Calculated properties

| Crystal | Space group | Theory | ⟨d_NN⟩ (Ca site, 5-fold coordination) [Å] |
|---|---|---|---|
| CaSn3O4 | Cm | rev-vdW-DF2 | 2.381 |